Crystal, Space group, Case, Theory, Remark, Result
H3O⁺-assisted cleavage of the Zr–O bond by HF in water for the ZrF3-OZr(OH)3 cluster model of ZrO2, -, "1 M pre-complexed etchant, +3 explicit H2O, new metal-ligand bond forms first", ωB97M-V/C-PCM//B3LYP-D4, "this method missed its lab check; includes the metal's uptake of water; the metal may hold too few waters; forms with a further bridge, which can be much lower, were left out", "Gibbs energy of the reactant complex relative to the separated reactants (25 °C) -166.9 kJ/mol; Gibbs energy of the first transition state relative to the separated reactants (Zr-F forms, 25 °C) -129.9 kJ/mol; Gibbs energy of the first intermediate relative to the separated reactants (with the bond whole and a new group other than water on the metal, 25 °C) -212.2 kJ/mol; Gibbs energy of the second transition state relative to the separated reactants (2 H transfers, 25 °C) -161.0 kJ/mol; Gibbs energy of the second intermediate relative to the separated reactants (with the bond whole and a new group other than water on the metal, 25 °C) -158.9 kJ/mol; Gibbs energy of the third transition state relative to the separated reactants (Zr-O breaks, 25 °C) -145.9 kJ/mol"
InGaZnO4, P2/m, "interstitial H next to interstitial O, Ga and Zn ordered in rows, charge -1, atom: Ga with 6 O at 1.92 to 2.11 Å, 1.9 Å from the defect", DFT-r2SCAN, -, Bader charge of Ga (ground state) 1.97 e; change in the Bader charge of Ga (from the perfect crystal) 0.04 e
ZB GaAs, -, "Sn replacing Ga, 1E20 defects/cc, defect charge +1, free-carrier scattering off", PBEsol (partly with r²SCAN force constants) + T-matrix and Boltzmann transport, the same calculation in r2SCAN missed its lab check on dopants that give free carriers, mean phonon-defect scattering rate from the mass change alone (0.5 THz) 0.0071 ns⁻¹; mean phonon-defect scattering rate from the mass change alone (1 THz) 0.17 ns⁻¹; mean phonon-defect scattering rate from the mass change alone (1.5 THz) 2.6 ns⁻¹; mean phonon-defect scattering rate from the mass change alone (2 THz) 16 ns⁻¹; mean phonon-defect scattering rate from the mass change alone (3 THz) 9.6 ns⁻¹; mean phonon-defect scattering rate from the mass change alone (4 THz) 3.1 ns⁻¹
aqueous cleavage of the Sn-O bond of Sn(CH3)(OH)2-OSn(OH)2CH3 (a cluster model of a tin-oxo resist) by H2O2 (keeping its O-O bond), -, "plus 3 explicit H2O, etchant conc. 1 M, route beginning with attachment of the incoming group to the metal", PBE0-D3(BJ)/SMD//B3LYP-D4, "this method missed its lab check; the metal has fewer neighbors than in many solids, so may react far more easily than its film; the metal may hold too few waters; ωB97M-V's barriers on metals are below measured ones; forms with a further bridge, which can be much lower, were left out", "Gibbs energy barrier at 25 °C (largest rise from the reactants or any minimum reached first) 21.7 kJ/mol; log10 of the Eyring rate per bond in s⁻¹ (25 °C, 1 mol/L of etchant) 9.0"
AlHI2(ads) → AlHI(ads) + I(ads) on the Mo(110) surface, -, -, harmonic transition-state theory on r²SCAN+rVV10//rev-vdW-DF2, the same calculation in rev-vdW-DF2 missed its lab check on barriers; an adsorbate has partly split, "log10 of the backward rate constant in s⁻¹ (300 °C, per site at unit coverages) 9.0"
V_O–2H complex near the interface of a-HfO2 on a-InGa3Zn2O8, -, "in the amorphous InGa3Zn2O8, 2.5 Å away from interface 1", DFT-HSE06, one site in one model, net spin moment (charge state 0) 0.00 μB
amorphous In-Ga-Zn-O (In:Ga:Zn = 1:4:1), -, "Ga atom (bonded to 5 O; 2.70 Å from the defect) at an O vacancy holding two H (charge +2; as one H on metal and a hydroxyl; the missing O was bonded to 1 In and 2 Ga; nearest metals Ga at 1.6 Å, Ga at 2.0 Å, In at 2.6 Å, Ga at 3.2 Å and Ga at 3.3 Å)", DFT-r2SCAN, "not checked against measurements; a learned potential made the glass; without the cell's charged background, about 0.2 eV higher per unit of positive charge; with the core hole its sign may differ", initial-state Ga 1s binding-energy shift (relative to its element's mean in the defect-free film) -0.07 eV; initial-state Ga 1s binding-energy shift (relative to the same atom without the defect) 0.35 eV
B4C, Cm, "interstitial Si, with the pure elements as reservoirs", DFT-HSE06, a lower state may be missing; not checked against measurements, formation energy with Fermi level at valence band top (charge +4) 2.85 eV; formation energy with Fermi level at valence band top (charge +2) 4.30 eV; formation energy with Fermi level at valence band top (charge -1) 8.18 eV
"P21/c HfO2 doped with 6.25% Ce on cation sites, the dopants filling adjacent cation planes in turn perpendicular to the b axis of the polar phase", -, "relaxed lattice, Hf30Ce2O64 simulation cell", HSE06 on r²SCAN+rVV10 geometries, not checked against measurements, highest filled level relative to the polar Pca21 phase's (aligned at the anions) 0.02 eV; lowest empty level relative to the polar Pca21 phase's (aligned at the anions) 0.05 eV
pair of neutral He and In atoms in vacuum, -, "spin treatment: unrestricted, state: lowest found", scalar-relativistic r²SCAN, -, net number of unpaired spins (0.07 Å apart) 3; net number of unpaired spins (0.1 Å apart) 3; net number of unpaired spins (0.125 Å apart) 3; net number of unpaired spins (0.15 Å apart) 3; net number of unpaired spins (0.2 Å apart) 3; net number of unpaired spins (0.25 Å apart) 3
"dimerized Si(100) slab (2×1 reconstruction, one terminal H per dimer atom)", -, "gain peak (mostly the O-C stretch of CH3 bonded to O) in the infrared difference spectrum (after less before, reacting groups only, field normal to the surface, 20 cm-1 line width) of the step Si-H* + Si(nPr)(OMe)3 → Si-Si(nPr)(OMe)2* + MeOH, slab model with a cell area of 1.2 nm²", r²SCAN+rVV10, "not checked against measurements; this method's intensities are noisy on Si and Ge, and weak ones by twofold or more; the product may have lower forms", "infrared intensity gained (per cell, as that of one line of the same height) 40 km/mol"
reaction SiCH3* → CH3* + Si* on Si-terminated TiSi(210) (axes b < c < a), -, -, r²SCAN+rVV10//rev-vdW-DF2, the same calculation in rev-vdW-DF2 missed its lab check, activation barrier from the adsorbed reactant 1.02 eV
L12 ScAl3, "Pm-3m, cubic", Si replacing Sc, DFT-r2SCAN, not checked against measurements, relaxation volume -1.2 Å³; slope of the formation energy with tensile biaxial strain in the (001) plane 11 meV/%; slope of the formation energy with tensile strain under uniaxial stress along [100] 5 meV/%
wurtzite AlN, -, "B replacing Al, charge +1, spin 1/2, about Cs symmetry, nucleus: Al with 4 N at 1.88 to 1.90 Å, 4.62 Å from the atom with the most spin, mean of 2 alike", r²SCAN on HSE06 geometries, -, quadrupole coupling eQVzz/h of ²⁷Al 1.33 MHz; net spin on the atom (in its Voronoi cell) 0.004 electrons
an In vacancy with added 3 H near the interface of amorphous Al2O3 on amorphous In3GaZn2O8, -, 2.3 Å into the amorphous In3GaZn2O8 from interface 1, DFT-HSE06, one site in one model; this method missed its lab check, transition level above valence band of amorphous In3GaZn2O8 (+2/0) 1.17 eV
alpha′-InAg3, -, r²SCAN geometry, r²SCAN with spin–orbit coupling + Boltzmann transport with a constant relaxation time, the same calculation in r2SCAN missed its lab check on Hall coefficients for a constant mean free path, ordinary weak-field Hall coefficient at 295 K (negative if electron-like) -0.210 ×10⁻¹⁰ m³/C
the gas-phase oxidative addition RhCl(CO) + CH3OH → RhH(CH3O)Cl(CO), -, -, transition-state theory with Eckart tunneling on ωB97M-V//ωB97X-D3(BJ), "this method missed its lab check on rates; needs a change of spin, so may be far slower; may be far slower at low pressure", "log10 of the reaction probability per collision (100 °C, singlet path, high-pressure limit) -12.1; log10 of the reaction probability per collision (200 °C, singlet path, high-pressure limit) -10.6; log10 of the reaction probability per collision (300 °C, singlet path, high-pressure limit) -9.6; log10 of the reaction probability per collision (400 °C, singlet path, high-pressure limit) -8.8"
gaseous Al(iPr)2, -, name: diisopropylaluminium, ωB97M-V without VV10//ωB97X-D3(BJ), -, dipole moment 0.36 D
Ta3Al2C, P4132, r2SCAN structure, PBEsol + Boltzmann transport with a constant mean free path, not checked against measurements, "transverse orbital magnetoresistance Δρ/ρ (averaged over three axes, with field times mean free path at 100 T nm) 4.8 %; transverse orbital magnetoresistance Δρ/ρ (averaged over three axes, with field times mean free path at 1000 T nm) 160 %; longitudinal orbital magnetoresistance Δρ/ρ (averaged over three axes, with field times mean free path at 100 T nm) 1.9 %; longitudinal orbital magnetoresistance Δρ/ρ (averaged over three axes, with field times mean free path at 1000 T nm) 25 %"
"dried amorphous SiO2, with strained, exposed Si and 1.4 free OH per nm²", -, "Cl atom (bonded to Al; one of 3 alike) of intact adsorbed AlCl3, coverage 0.69 per nm²", r²SCAN ΔSCF on r²SCAN+rVV10 geometries, "its lab check passed, but had no case like this; one small patch, and a learned potential made the glass; the surface is metastable, as it has a lower form; at best metastable, as a reacted form is lower", "core-level Cl 2p3/2 binding energy (from the vacuum level of the adsorbate-free surface, calibrated to one measured line) 204.54 eV"
pair of neutral Ga and Sn atoms in vacuum, -, "lowest state found, impact parameter b = 0, vs. E_cm", scalar-relativistic PBE0, not checked against measurements, distance of closest approach (at 1000 eV) 0.638 Å; distance of closest approach (at 3000 eV) 0.4589 Å
gas-phase ion-pair formation e⁻ + InMeF → InMe⁺ + F⁻ + e⁻, -, -, ωB97M-V//ωB97X-D3(BJ), not checked against measurements, thermochemical threshold energy at 0 K 7.71 eV
gas-phase dissociative ionization e⁻ + WO2Et2 → W(O)Et2 + O⁺ + 2 e⁻, -, -, ωB97M-V//ωB97X-D3(BJ), not checked against measurements; a ground state's spin is unsure, thermochemical threshold energy at 0 K 21.33 eV
monoclinic HfO2, "P21/c, monoclinic", "Sn replacing Hf, charge +1, spin 1/2, about C1 symmetry, nucleus: O with 3 Hf at 2.03 to 2.16 Å, 2.82 Å from the atom with the most spin", r²SCAN on HSE06 geometries, -, quadrupole coupling eQVzz/h of ¹⁷O -1.29 MHz; net spin on the atom (in its Voronoi cell) 0.068 electrons